Calculated properties

Task: estimate the r2SCAN result for Sc3O in R-3m (remark: the magnetic order is undecided).
Answer: net magnetic moment μ 0.20 μB per atom

Task: estimate the the study of a defect (r2SCAN, against HSE06's band edges) result for magnesium substituting for scandium (Mg_Sc) in zircon ScVO4.
Answer: ΔH_f of the defect at E_F = E_VBM + E_g/2 in its most favorable growth limit 1.07 eV